DFT results

bare Si(100), with buckled dimers (p(2×2)), O atom (bonded to 2 Si of the surface) of reacted N2O (split into N2 (with no bond to the surface) and O (on Si)), coverage 0.85 per nm² by HSE06 ΔSCF on r²SCAN+rVV10 geometries (remark: other products may be lower) → O 1s BE (vs. E_vac of the adsorbate-free surface, one-point calibration to experiment) 536.15 eV
[Hg(C5H7O2)(H2O)2]+ (solvent: water), T-shaped, singlet, ligand bound by 1 C; ligand, in any protonation state: acetylacetonate by B3LYP-D4/C-PCM with 12 explicit outer waters → mean Hg–C_ligand bond distance 2.125 Å, d_avg(Hg–OH₂) 2.406 Å, number of hydrogen bonds donated to outer-sphere water molecules 3, number of H-bonds accepted from outer-shell waters 4
RuAl (Pm-3m, cubic), substitutional Ni on the Ru site at the [001](110) unstable stacking fault by RPBE on r²SCAN geometries (remark: not checked against measurements; the reference site may not be converged; the straight path's top, though a path that relaxes sideways is lower) → E_seg at the site nearest the fault plane, negative for binding 0.216 eV, E_seg at the most stable site near the fault, negative for binding -0.001 eV
Ge(100)(2×1) with two H atoms per dimer (one on each Ge), etch step (*Ge)2(*GeH)GeH + H2(g) → (*Ge)2GeH2 + *GeH2 (H2 breaking the Ge-Ge dimer bond), simulation cell of 1.28 nm² by transition-state theory on HSE06-D3(BJ)//r²SCAN+rVV10 with a ωB97M-V cluster correction (remark: r2SCAN+rVV10 missed its lab check on barriers) → log10 of the reaction rate per free site in s⁻¹ from the gas phase at 1 Torr and 25 °C -29.0, log10 of the reaction rate per free site in s⁻¹ from the gas phase at 1 Torr and 250 °C -14.1, log10 of the reaction rate per free site in s⁻¹ from the gas phase at 1 Torr and 600 °C -6.1
amorphous SiOCN with 11 at.% H (Si40O40N18C10H14 model), reaction Si-N + H2O → Si-OH + H-N of one molecule with one Si-N bond, attack at Si bearing 2 O and 2 N, one 1.76 Å bond chosen as representative, leaving N attached to 3 Si with its other bonds 119° and 124° from it by PBE0-D3(BJ) on r²SCAN+rVV10 geometries (remark: the glass is a bond-switching model) → calculated band gap E_g at Γ of the pristine host (no molecule present) 6.46 eV, calculated zone-center band gap of the supercell with the intact molecule next to the reaction site 6.46 eV, calculated HOMO–LUMO gap of the transition-state cell at Γ 6.44 eV, calculated Γ-point electronic gap of the cell in the reaction's final state 6.38 eV
amorphous SiO2 surface bearing 4.1 OH groups per nm², trimethylaluminium adsorbed, surface cell area 1.45 nm², p = 10 Pa by transition-state theory on r²SCAN+rVV10 (remark: not checked against measurements; one patch of a glass that a learned potential made; the slab has a lower form) → log10(equilibrium coverage) of the molecularly adsorbed species at 250 °C, as a fraction of sites and with reactions neglected -3.7
beta-SiC, Zr at the Si position (ZrSi), 1 × 10²⁰ neutral defects per cubic centimeter by r²SCAN + T-matrix and Boltzmann transport (remark: this method missed its lab check) → avg. phonon-defect relaxation rate 1/τ_def (f = 2 THz) 0.83 ns⁻¹, avg. phonon-defect relaxation rate 1/τ_def (f = 3 THz) 8.3 ns⁻¹, avg. phonon-defect relaxation rate 1/τ_def (f = 4 THz) 120 ns⁻¹, avg. phonon-defect relaxation rate 1/τ_def (f = 6 THz) 170 ns⁻¹, avg. phonon-defect relaxation rate 1/τ_def (f = 8 THz) 98 ns⁻¹, avg. phonon-defect relaxation rate 1/τ_def (f = 12 THz) 62 ns⁻¹
AlHCp adsorbed on Al-terminated γ-TiAl(110) by rev-vdW-DF2 → shortest interfacial Al–Ti bond, adsorbate Al to surface Ti 2.57 Å, minimum Al-Al bond length between adsorbate and surface 2.58 Å, shortest interfacial H–Al bond, adsorbate H to surface Al 1.77 Å, longest aluminum-carbon bond length in the adsorbate 2.50 Å, longest C-C bond length in the adsorbate 1.46 Å, Al-H bond length of the adsorbed species 1.79 Å
TaSi2 (P6222, hexagonal), vacancy-assisted Ag migration, at a Si lattice site with a paired Si vacancy, rich limits bounded by the pure elements or by spontaneously forming vacancies, no competing compounds included by PBEsol on r²SCAN geometries (remark: the same calculation in r2SCAN missed its lab check; diffusion in real samples may be far faster) → Ta-rich activation energy for diffusion via equilibrium vacancies 2.31 eV, Si-rich activation energy for diffusion via equilibrium vacancies 3.18 eV
cleavage of one H atom from adsorbed CH2CCHCC to form CHCCHCC* and H* on the Sc/Si termination of ScSi(010) (axes chosen so that c < a < b) by rev-vdW-DF2 → TS C···H distance (bond cleavage) 1.74 Å, magnitude of the imaginary frequency at the transition state in the rigid-slab approximation 904 1/cm, Bader charge on the adsorbate in the transition state (net) -2.48 e, ZPE(TS) − ZPE(reactant state) -0.19 eV
regular Ga–O bond near the interface between amorphous InGa3Zn2O8 and amorphous Al2O3 on top of it, 0.9 Å into the amorphous InGa3Zn2O8 from interface 2, total charge 0, reaction: Ga-O + H2O → Ga-OH + H-O by RPBE (remark: one path at one site in one model; not checked against measurements) → apparent reaction barrier measured from the isolated neutral site and gaseous H2O 1.82 eV, E_FS relative to neutral site + H2O(g) 1.10 eV
bimolecular surface step from Al(N(CH3)2)2* + TaF5* to Al(N(CH3)2)2F* + TaF4* on Al3Ta(110) terminated by Al atoms by r²SCAN+rVV10//rev-vdW-DF2 (remark: this method puts whole depositions too far uphill) → ΔE_rxn (species adsorbed separately) -0.91 eV
In-Ga-Zn oxide (amorphous, 4:2:3 metal atomic ratio), O atom (bonded to 2 In and 2 Ga; 3.41 Å from the defect) at an O vacancy holding two H (charge 0; as two H on metals; the missing O was bonded to 4 In; nearest metals In at 2.1 Å, In at 2.2 Å, In at 2.6 Å, In at 2.6 Å and In at 3.3 Å) by HSE06 on r²SCAN geometries (remark: such values missed their lab check; a learned potential made the glass) → electric quadrupole coupling constant C_Q of the O-17 nucleus -2.13 MHz
the gas-phase dissociative electron attachment e⁻ + nacnac → CH3NCCHC(CH3)NCH3⁻ + CH3, parent molecule: the neutral radical of the N,N'-dimethyl-2,4-pentanediiminato ligand by ωB97M-V//ωB97X-D3(BJ) (remark: not checked against measurements) → 0 K thermochemical threshold energy 1.65 eV
Al(NMe2)3 adsorbed on bare Ru(0001), coverage 0.99 × 10¹⁴ cm⁻², molecular state by r²SCAN+rVV10 (remark: this method missed its lab check; counts from the monomer, though the vapour can be largely dimers) → binding energy to the surface (negative if bound) -3.80 eV
amorphous Al2O3/bixbyite In2O3(001) interface with one nearby In atom replaced by Al, distance to interface 1: 1.1 Å, bixbyite In2O3 side by TASK (remark: one site in one model; the same calculation in HSE06 missed its lab check) → charge-transition level (+1/0) above the valence band edge of bixbyite In2O3 0.17 eV
Rh (Fm-3m, cubic), substrate-free layer, 0.67 nm thick, parallel to the (110) plane, 5 monolayers by r²SCAN (remark: this method missed its lab check on elements' work functions; magnetic here, unlike the bulk, perhaps spuriously) → WF 4.39 eV
Cl loss from SiH3Cl* to form SiH3* and Cl* on the Si-terminated (112) facet of tetragonal-phase MoSi2 already carrying 16.9 Si adatoms per nm², in-plane cell area 1.24 nm² by optB88-vdW//rev-vdW-DF2 (remark: the same calculation in rev-vdW-DF2 missed its lab check on clean surfaces' barriers; the surface itself rearranges; the layer rearranges into a lower form than its reference; the layer has a lower arrangement that the search missed; counts from the reactant's rearranged layer) → activation energy from the adsorbed reactant 0.69 eV, transition-state energy relative to the separately adsorbed products 2.04 eV
gas-phase reaction CoCp(CO) + Si(CH3)(OSiH3)3 → Co(Si(OSiH3)3)(CH3)Cp(CO), second reactant: a molecular model of a methyl; surface modeled: a low-k organosilicate by ωB97X-D3(BJ) → q(Co) (Hirshfeld, reactant 1) 0.15 e, separation between the Si and C atoms of the second reactant's reacting bond 1.84 Å, Mayer bond order of the reacting Si-C bond in the second reactant 1.22, partial atomic charge (Hirshfeld) on the reacting silicon of the second reactant 0.57 e
hydroxylated monoclinic HfO2(-111), with 2.3 terminal OH and 2.3 bridging OH per nm², N atom (bonded to 2 H and C, and to Hf of the surface; donating an H bond to O) of intact adsorbed aniline, coverage 0.76 per nm² by r²SCAN on r²SCAN+rVV10 geometries → N Bader charge (ground state) -1.36 e, Bader charge on core-ionised N, counting the hole's positive charge -1.33 e, gain in QTAIM electron population of the adsorbate due to the core hole (exaggerates the charge transfer) 0.16
F⁺ fragment ion production via e⁻ + OsOF4 → OsOF3 + F⁺ + 2e⁻ in the gas phase by r²SCAN-D4//ωB97X-D3(BJ) (remark: not checked against measurements) → 0 K thermochemical threshold energy 21.35 eV
amorphous InGaZnO4 with 6.9 OH per nm², reaction O-SnMe3* + H2O → O-SnMe2(OH)* + CH4 (co-reactant's ligand exchange; following O-H* + SnMe4 → O-SnMe3* + CH4; the grafted Sn is bonded to one O of the surface), 1.16 nm² cell by HSE06-D3(BJ)//r²SCAN+rVV10 (remark: not checked against measurements; one patch of a glass that a learned potential made) → precursor-state adsorption energy before reaction (negative = bound) -0.69 eV, ΔE_rxn from the separated reactants to the separated products -0.80 eV, product-complex energy relative to the separated reactants (products adsorbed, not yet desorbed) -0.92 eV, energy of desorption of the gaseous product 0.12 eV
YZn3 (Pnma, orthorhombic), r2SCAN-relaxed structure, b < a < c by LAK + Boltzmann transport with a constant mean free path (remark: the same calculation in r2SCAN missed its lab check) → ordinary low-field Hall coefficient R_H for B ∥ a at 295 K (negative for electrons) 2.25 ×10⁻¹⁰ m³/C, normal Hall coefficient at 295 K (low field along b, negative for n-type conduction) 1.55 ×10⁻¹⁰ m³/C, initial slope dρ_H/dB of the ordinary Hall resistivity at 295 K for B ∥ c (negative if electron-like) 6.00 ×10⁻¹⁰ m³/C, 295 K ordinary Hall coeff. (low field, avg. over directions, − for electrons, + for holes) 3.27 ×10⁻¹⁰ m³/C
K adatom on a free-standing 1T-PtSe2 monolayer containing a single top-layer Se vacancy by RPBE on r²SCAN+rVV10 geometries (remark: not checked against measurements; may not be converged) → permeation barrier through the sheet from the upper side, relative to the adsorption site where the atom lands 4.04 eV, activation energy for passing through the sheet from below, starting from the landing site 3.70 eV